Simulation summary

Crystal  Symmetry  Theory  Remark  Result
Mg₂In₉Sn  No. 123  r2SCAN  -  real permittivity ε′ at 633 nm -44; Im(ε) at 633 nm 16
TiRh₅  No. 65  r2SCAN  -  mean Bader atomic volume of titanium 8.8 Å³; mean Bader atomic volume of rhodium 14.9 Å³
SrCu(SeO₄)₂  No. 2  r2SCAN  -  energy offset ΔE to the next same-spin valence band 0.54 eV
LaHTe  No. 187  r2SCAN shifted to the HSE06 gap  -  calculated E_onset − E_g 0.44 eV; direct absorption edge (α = 10 μm⁻¹) 3.19 eV; absorption coefficient at 589 nm from direct transitions 0.00 per μm; limiting efficiency of a 0.5-micrometre-thick solar cell based on the direct absorption spectrum 4.7 %
Al₂GeS₄  No. 12  HSE06  -  calculated smallest direct band-gap energy E_g,dir 2.07 eV; calculated electronic band gap E_g with SOC included 0.93 eV
RbCdMnBr₅  No. 15  r2SCAN+U+rVV10  -  distance between the nearest manganese and bromine atoms 2.50 Å; distance between the nearest cadmium and bromine atoms 2.65 Å; distance between the nearest rubidium and bromine atoms 3.34 Å
Ca₂RhSbO₆  No. 14  r2SCAN  -  electric field gradient (EFG) V_zz at antimony nuclei -2.16 ×10²¹ V/m²; asymmetry parameter of the electric field gradient at Sb 0.13; magnitude of C_Q(Sb) 28.3 MHz; highest ν_NQR(Sb) 8.47 MHz
CsLuMnO₃  No. 63  r2SCAN+U  -  m_e* 0.53 m_e
Li₂CaCrO₄  No. 121  r2SCAN+U  -  V/N 11 Å^3/atom
Ba₂SnTe₄  No. 11  r2SCAN+rVV10  -  electric field gradient (EFG) V_zz at tin nuclei 2.37 ×10²¹ V/m²; asymmetry parameter of the electric field gradient at Sn 0.11
Tl₃HoSb₂S₆  No. 12  r2SCAN+rVV10  -  average QTAIM charge of Tl 0.60 e; average QTAIM charge of Ho 1.93 e; average QTAIM charge of Sb 1.30 e; average QTAIM charge of S -1.05 e
L10 PtZn  -  r2SCAN  -  ħω_p 7.58 eV; RMS Fermi velocity 12.2 ×10⁵ m/s; product of resistivity and mean free path 10.7 ×10⁻¹⁶ Ω m²; plasma frequency along the direction where it is lowest 6.82 eV; plasma frequency along the direction where it is highest 8.92 eV; resistivity–mean free path product along the best axis 8.02 ×10⁻¹⁶ Ω m²
CsRb₂YF₆  No. 12  r2SCAN  -  electric field gradient (EFG) V_zz at cesium nuclei -7.83 ×10²¹ V/m²; asymmetry parameter of the electric field gradient at Cs 0.05; magnitude of C_Q(Cs) 0.649 MHz; highest ν_NQR(Cs) 0.139 MHz; electric field gradient (EFG) V_zz at rubidium nuclei -3.76 ×10²¹ V/m²; asymmetry parameter of the electric field gradient at Rb 0.86
L12 Ni₃Pd  -  r2SCAN  -  imaginary part of the dielectric constant due to interband transitions at 0.5 eV 42; imaginary part of the dielectric constant due to interband transitions at 0.75 eV 33; imaginary part of the dielectric constant due to interband transitions at 1 eV 31; imaginary part of the dielectric constant due to interband transitions at 1.25 eV 35; imaginary part of the dielectric constant due to interband transitions at 1.5 eV 31; imaginary part of the dielectric constant due to interband transitions at 2 eV 21
Ba2CuAl7  P-4m2  r2SCAN  -  V/N 23 Å^3/atom
K₃AlO₃  No. 12  r2SCAN+SOC  -  VB spin splitting 0.00 meV; k-linear spin-splitting coefficient of the valence band 0.00 eV Å; conduction-band spin splitting Δ_c 0.00 meV; coefficient α of the linear-in-k spin splitting in the conduction band 0.00 eV Å
BaLa₃  No. 123  r2SCAN  -  distance between nearest lanthanum atoms 3.70 Å; distance between nearest barium atoms 3.83 Å
Nb₂V₃Mo  No. 166  r2SCAN  metallic, and in good metals electrons carry most of the heat  bulk/shear modulus ratio 2.92; longitudinal acoustic velocity 6.26 km s⁻¹; transverse sound velocity 3.03 km s⁻¹; average sound velocity 3.41 km s⁻¹; θ_D 406 K; lower limit of lattice thermal conductivity 1.1 W/m-K
(H3O)LiSO4  Pna21  r2SCAN  -  bulk/shear modulus ratio 2.19; longitudinal acoustic velocity 5.23 km s⁻¹; transverse sound velocity 2.78 km s⁻¹; average sound velocity 3.11 km s⁻¹; θ_D 432 K; lower limit of lattice thermal conductivity 1.3 W/m-K
TiMnSi₂  No. 55  r2SCAN  metallic, and in good metals electrons carry most of the heat  bulk/shear modulus ratio 1.29; longitudinal acoustic velocity 7.98 km s⁻¹; transverse sound velocity 4.93 km s⁻¹; average sound velocity 5.44 km s⁻¹; θ_D 685 K; lower limit of lattice thermal conductivity 1.8 W/m-K
Rb3SbS4  Pnma  r2SCAN+rVV10  -  bulk/shear modulus ratio 1.94; longitudinal acoustic velocity 3.06 km s⁻¹; transverse sound velocity 1.69 km s⁻¹; average sound velocity 1.88 km s⁻¹; θ_D 177 K; lower limit of lattice thermal conductivity 0.36 W/m-K
BaCuGe  P-6m2  r2SCAN  -  imaginary part of the dielectric constant due to interband transitions at 3 eV 4.5; imaginary part of the dielectric constant due to interband transitions at 5 eV 6.9
Sc2ZrIr3  Cmmm  r2SCAN  -  electric field gradient (EFG) V_zz at scandium nuclei -0.92 ×10²¹ V/m²; asymmetry parameter of the electric field gradient at Sc 0.28; magnitude of C_Q(Sc) 4.87 MHz; highest ν_NQR(Sc) 1.04 MHz; electric field gradient (EFG) V_zz at zirconium nuclei -3.32 ×10²¹ V/m²; asymmetry parameter of the electric field gradient at Zr 0.36
YAlGeO₅  No. 55  r2SCAN  -  r2SCAN band gap without spin-orbit coupling 4.83 eV
LaNi₃Pt₂  No. 191  r2SCAN  -  saturation magnetization 0.23 T; degree of spin polarisation at the Fermi energy -56 %
holmium(III) telluride  No. 70  r2SCAN+rVV10  -  energy spacing of the two uppermost valence bands 0.00 eV
Sc4As3Se  Cmmm  r2SCAN  -  real permittivity ε′ at 633 nm 8.9; Im(ε) at 633 nm 8.8
YAgGa  Imm2  r2SCAN  -  hyperbolic bandwidth 0.00 eV; average interband contribution to Im(ε) in the 800–2500 nm range 30
Li₂CuNiF₆  No. 14  HSE06  -  largest unsigned sphere-projected magnetic moment among nickel sites 1.75 μB; largest unsigned sphere-projected magnetic moment among copper sites 0.82 μB
Mn₆AlGe  No. 123  r2SCAN  -  imaginary part of the dielectric constant due to interband transitions at 0.5 eV 51; imaginary part of the dielectric constant due to interband transitions at 0.75 eV 44; imaginary part of the dielectric constant due to interband transitions at 1 eV 31; imaginary part of the dielectric constant due to interband transitions at 1.25 eV 31; imaginary part of the dielectric constant due to interband transitions at 1.5 eV 27; imaginary part of the dielectric constant due to interband transitions at 2 eV 19
Ac₆MoO₁₂  No. 148  r2SCAN+SOC  -  VB spin splitting 0.00 meV; k-linear spin-splitting coefficient of the valence band 0.00 eV Å; conduction-band spin splitting Δ_c 0.00 meV; coefficient α of the linear-in-k spin splitting in the conduction band 0.00 eV Å
Ag₂As₂O₇  No. 12  r2SCAN shifted to the HSE06 gap  -  long-wavelength refractive index 2.36; electronic dielectric constant 5.58; refractive index at 589 nm 3.46; birefringence in the long-wavelength limit 0.913; 589 nm birefringence 2.602; direct absorption edge (α = 1 μm⁻¹) 2.18 eV